vacancy-ordered double perovskite Cs2WCl6 in Fm-3m by PBEsol -> min. optical phonon freq. at Γ (imag. as negative) 50.48 cm⁻¹
NbRuSi in F-43m by r2SCAN -> compression modulus 195 GPa
strontiofluorite (SrF2) by PBEsol -> ν (Hill average) 0.296, longitudinal sound velocity vl (polycrystalline) 5.236 km/s, vt (polycrystal) 2.816 km/s, θD^el 371.6 K; vs measured: Poisson's ratio 0.29 (cubic, 293 K, polycrystal average from single-crystal data), longitudinal speed of sound 5.248 km/s (fluorite, 295 K, Hill average of single-crystal constants, ultrasonic pulse), transverse speed of sound 2.84 km/s (fluorite, polycrystal), Debye temperature 378 K (cubic, single crystal)
ordered Hf0.5Zr0.5MoN2 in P4/mmm, in the HfZrTi2N4 lattice by HSEsol -> calculated bandgap 0.0 eV